When a neutral missing selenium atom (site 2 of 2) in Cd6 S1 Se5 in P31m, no. 157 (36-atom supercell, referenced to the pure elements) is calculated with r2SCAN, the formation energy E_f is 3.15 eV. When a neutral Mn vacancy (next to 6 Mn) in Zr3Mn8Ga in P3m1 (36-atom cell, from the pure elements) is calculated with PBEsol, the formation energy E_f is 2.03 eV. When a neutral missing copper atom (next to 9 Cu and 3 Si) in pentacopper silicide in P-62m, no. 189 (Si-rich limit, 36-atom supercell) is calculated with HSE06 (remark: doubtful: it includes the strain energy of another functional's geometry), the formation energy E_f is 0.77 eV. When a neutral missing phosphorus atom (next to 3 Ti and 3 V) in C2 P2 Ti1 V3 in P3m1, no. 156 (32-atom supercell, referenced to the pure elements) is calculated with r2SCAN+D3(BJ), the formation energy E_f is 2.78 eV. We ran PBEsol on neutral carbon in an interstitial position in Al2 Pd3 Y1 in P63/mmc, no. 194 (36-atom supercell, referenced to the pure elements) and found that its formation energy E_f is 1.74 eV. When neutral yttrium on the tin site in Rh2 Sn1 Y1 in P4/mmm, no. 123 (32-atom supercell, referenced to the pure elements) is calculated with r2SCAN, the formation energy E_f is -0.43 eV. When a neutral Ag-on-Ga antisite in ScAgGa in P-6m2 (36-atom cell, from the pure elements) is calculated with HSE06 (remark: doubtful: it includes the strain energy of another functional's geometry), the formation energy E_f is 1.15 eV. We ran HSE06 on a neutral missing hafnium atom (14-fold site) in Hf3 In1 Rh4 in R-3m, no. 166 (32-atom supercell, referenced to the pure elements) (remark: doubtful: it includes the strain energy of another functional's geometry) and found that its formation energy E_f is 2.58 eV.